First-principles data

compound & symmetry & system & method & remark & result \\
\hline
low-density amorphous InGaZnO4 (5.53 g/cm³) & - & Ga atom (bonded to 4 O; 3.69 Å from the defect) at an O vacancy (charge +2; the missing O was bonded to 2 Ga and 1 Zn; nearest metals Ga at 1.8 Å, Zn at 2.0 Å, Ga at 2.1 Å, Ga at 3.3 Å and Ga at 3.7 Å) & r2SCAN meta-GGA & not checked against measurements; a learned potential made the glass; without the cell's charged background, about 0.2 eV higher per unit of positive charge; with the core hole its sign may differ & initial-state Ga 1s binding-energy shift (relative to its element's mean in the defect-free film) 0.39 eV; initial-state Ga 1s binding-energy shift (relative to the same atom without the defect) 0.21 eV \\
an isolated pair of neutral Ga and Ge atoms & - & lowest electronic state found, spin-unrestricted & scalar-relativistic r2SCAN & - & expectation value of S² (1.2 Å apart) 0.76; expectation value of S² (1.3 Å apart) 0.76; expectation value of S² (1.4 Å apart) 0.76; expectation value of S² (1.5 Å apart) 0.76; expectation value of S² (1.6 Å apart) 0.76; expectation value of S² (1.8 Å apart) 0.76 \\
otherwise H-covered diamond(111) & - & reaction C2H2(g) → C2H2* (addition to dangling bonds; one C atom bonds to each site) at two neighbouring top atoms (bare C and bare C), 0.88 nm² cell & ωB97M-V//r2SCAN+rVV10 & not checked against measurements; a structure isn't fully relaxed; its electronic state is in doubt & adsorption energy before reaction (negative if bound) -0.22 eV; reaction energy (from the separated reactants to the product) -4.77 eV \\
amorphous SrTiO3 & - & reaction Sr-O + H2O → Sr-OH + H-O of one molecule with one Sr-O bond, at one 2.65 Å bond picked as typical, with the attacked Sr bonded to 7 O, and the leaving O to 1 Ti and 3 Sr at angles of 101°, 116° and 125° to the bond & r2SCAN on r2SCAN+rVV10 geometries & the same calculation in r2SCAN+rVV10 missed its lab check on reaction energies; a learned potential made the glass; other bonds change too; the search is unsure in glasses with a metal & reaction energy (from the free gas and the empty glass, negative if favourable) -0.30 eV \\
ligand substitution in aqueous medium ([Ti(C2H4NO2)(OH)3(H2O)] + C2H5NO2 ⇄ [Ti(C2H4NO2)2(OH)2] + 2 H2O) & - & ligand, in any protonation state: glycinate & PBE0-D3(BJ)/SMD//B3LYP-D4 with no outer waters & not checked against measurements, and ωB97M-V/SMD's mean absolute error on binding constants is 8.1 log units & log10 of the equilibrium constant at 25 °C 4.1 \\
bare alpha-Al2O3 (0001) & - & C atom (in CH3; bonded to 3 H, and to Al of the surface) of reacted SiMe3(OH) (split into C2H7OSi (on Al and O) and CH3 (on Al)), coverage 0.73 × 10¹⁴ cm⁻² & r2SCAN+rVV10 & other products may be lower & shortest bond length C-H 1.09 Å; longest bond length C-H 1.10 Å; bond length C-Al (to the surface) 1.97 Å; height above the adsorbate-free surface's top heavy atom 2.6 Å \\
amorphous 4:2:3 indium-gallium-zinc oxide & - & Zn atom (neighbours O at 1.92, 1.99 and 2.00 Å; H at 1.58 Å; nearest metal In at 3.02 Å; 1.58 Å from the defect) at an O vacancy holding one H (charge -1; as H on metal; the missing O was bonded to 1 In, 1 Ga and 2 Zn; nearest metals Zn at 1.6 Å, In at 2.0 Å, In at 2.2 Å, Zn at 2.3 Å and Ga at 3.0 Å) & LAK on r2SCAN geometries & such values missed their lab check; a learned potential made the glass; it may ionize in a larger cell; metals trap two of the electrons, and in HSE06 such forms are almost never as stable as charge +1 & quadrupole coupling C_Q of ⁶⁷Zn -20.3 MHz; field-gradient asymmetry η 0.56 \\
F interstitial at the Σ5 (310)[001] symmetric tilt grain boundary in CsCl-type IrAl & - & 1 solute atom per 0.85 nm² & RPBE & not checked against measurements & Rice-Wang change in the work of separation per solute atom (negative if embrittling) (solute at its most stable site on either fracture surface) -2.77 eV \\
freestanding HfO2 membrane with (112) faces and 8 cation layers, derived from the tetragonal P42/nmc polymorph & - & Miller indices referred to a 3.6 × 3.6 × 5.2 Å cell, clean surface & one-shot HSE06 on r2SCAN+rVV10 orbitals and geometries & not checked against measurements & energy of the crystal that it was cut from relative to the bulk monoclinic (P21/c) phase 155.5 meV per cation \\
zinc-blende GaSb & F-43m, cubic & Si_Ga, defect charge of +1 & r2SCAN meta-GGA & - & distance from Si to Sb (the 4 nearest Sb) 2.63 Å; stretching force constant between Si and Sb (the 4 nearest Sb) 5.4 eV/Å² \\
RuO4 over hydroxylated h-La2O3(0001) (hexagonal, 10.0 OH per nm²) & - & not dissociated, surface concentration 0.83E14 cm-2 & r2SCAN+rVV10 & one of several forms of this termination; the surface is metastable, as it has a lower form & shortest bond from adsorbate O to surface La 2.72 Å; shortest hydrogen bond (O-H···O, from the surface's H to the acceptor) 2.13 Å; largest change in Ru-O bond length on adsorption 0.070 Å \\
calcium-doped HfO2 in the polar Pca2_1 phase, Ca on 6.25% of cation sites with compensating V_O on 3.12% of O sites & - & (001) film, +2% epitaxial strain, one Hf30Ca2O62 SQS supercell & DFT-LDA & not checked against measurements & lattice constant a 5.294 Å; lattice constant b 5.080 Å; lattice constant c 4.972 Å \\
reactant complex of the gas-phase reaction Al(CH3CH(CH3)O)(CH3)2 + Si(NH2)(OSiH3)3 → Al(NHSi(OSiH3)3)(CH3CH(CH3)O)(CH3) + CH4 & - & singlet; second reactant: a molecular model of an amino group on oxide; surface modeled: silicon oxynitride & PW6B95-D3(BJ)//ωB97X-D3(BJ) & not checked against measurements & enthalpy at 298 K relative to the separated reactants -118.9 kJ/mol \\
the reaction Mo((CH3)3CN)(N(CH3)2)2* → Mo(N(CH3)2)2* + (CH3)3CN* on Mo(321) & - & - & rev-vdW-DF2 & this method missed its lab check & activation barrier from the adsorbed reactant 0.38 eV \\
Al & Fm-3m, cubic & - & RPBE on rescaled r2SCAN geometries & not checked against measurements & bulk ballistic conductance per area at 300 K (along [011]) 1.44 ×10¹⁵ S/m² \\
gas-phase reaction HF + Si(OH)3(Si(OH)3) → SiH(OH)3 + SiF(OH)3 & - & second reactant: a molecular model of an oxygen vacancy, which is an Si-Si bond; surface modeled: silica & transition-state theory with Eckart tunneling on ωB97M-V//ωB97X-D3(BJ) & not checked against measurements & log10 of the rate constant in cm³ molecule⁻¹ s⁻¹ (100 °C, high-pressure limit) -28.0; log10 of the rate constant in cm³ molecule⁻¹ s⁻¹ (200 °C, high-pressure limit) -25.0; log10 of the rate constant in cm³ molecule⁻¹ s⁻¹ (300 °C, high-pressure limit) -23.0; log10 of the rate constant in cm³ molecule⁻¹ s⁻¹ (400 °C, high-pressure limit) -21.6 \\
clean Ge(001)-2×1 & - & reaction S (adatom) + Ge (top layer) → S (top layer) + Ge (adatom) (incorporation of an adatom), 2.56 nm² cell & rev-vdW-DF2//r2SCAN+rVV10 & not checked against measurements & incorporation energy (negative if favourable) -0.24 eV \\
solid Zr(C8H13O3)2(OiPr)2 (C8H13O3 has SMILES CC([O-])=CC(=O)OC(C)(C)C) & - & molecular crystal, space group C2/c, 2 formula units per primitive cell, an ordered model of a disordered crystal & r2SCAN-D4//rev-vdW-DF2 & the same calculation in rev-vdW-DF2 missed its lab check on differences between like compounds & static sublimation energy (no vibrations) 123.9 kJ/mol; sublimation enthalpy at 298 K (estimated as the static energy minus 2RT) 118.9 kJ/mol; D4 dispersion part of the static sublimation energy 88.0 kJ/mol \\
calcium-doped Hf0.5Zr0.5O2 in the polar Pca2_1 phase, Ca on 3.12% of cation sites with compensating V_O on 1.56% of O sites & - & (001) film, equibiaxial strain +2%, one SQS realization (Zr16Hf15CaO63), lowest unconstrained path found for polarization switching in 32 f.u. & r2SCAN+rVV10 & not checked against measurements; the path passes a structure below both polar states; its saddle is one of uniform reversal & switching barrier 15.7 meV per formula unit \\
vacancy-compensated La-doped HfO2 (monoclinic, P21/c) with 6.25% La on cation sites and 1.56% vacancies on O sites & - & Hf30La2O63 SQS supercell, one configuration, matched to the polar phase's (111) plane at +1% biaxial strain, own lowest-energy orientation & DFT (PBEsol) & not checked against measurements & mean static permittivity (at fixed strain) 19.9; static permittivity normal to the film (at fixed strain, with its long axis at about 55° to the film's normal, its twofold axis at about 55° to the film's normal and the normal within its obtuse angle) 21.1; mean optical permittivity 5.12; lowest principal static permittivity (at fixed strain) 17.2; middle principal static permittivity (at fixed strain) 20.7; highest principal static permittivity (at fixed strain) 21.8 \\
Al adlayer on the Ir(211) surface & - & periodic surface cell of 1.09 square nanometres & RPBE//rev-vdW-DF2 & not checked against measurements; lies above a mixture of thinner and denser layers in rev-vdW-DF2 & mean formation energy per adsorbate (9.1 per nm², against Al(s)) -1.55 eV; mean formation energy per adsorbate (11.9 per nm², against Al(s)) -1.35 eV; mean formation energy per adsorbate (12.8 per nm², against Al(s)) -1.24 eV \\
gas-phase dissociative ionization e⁻ + BH3(py) → BH3 + pyridine⁺ + 2 e⁻ & - & py: pyridine & ωB97M-V//ωB97X-D3(BJ) & not checked against measurements & thermochemical threshold energy at 0 K 10.46 eV \\
adsorbed CH3C on the Hf/N-terminated (100) surface of HfN & - & periodic surface cell of 1.03 square nanometres & rev-vdW-DF2 & the program warned about an electronic state & work function (6.8 per nm²) 3.02 eV; mean Bader charge per adsorbate (6.8 per nm²) -0.54 e; work function (7.8 per nm²) 3.11 eV; mean Bader charge per adsorbate (7.8 per nm²) -0.53 e; work function (8.8 per nm²) 3.07 eV; mean Bader charge per adsorbate (8.8 per nm²) -0.50 e \\
the gas-phase dissociative ionization e⁻ + MeOCH2CH2OMe → CH3OCH2CH2⁺ (rearranged) + OCH3 + 2 e⁻ & - & parent molecule: 1,2-dimethoxyethane & r2SCAN-D4//ωB97X-D3(BJ) & - & thermochemical threshold energy at 0 K 9.25 eV \\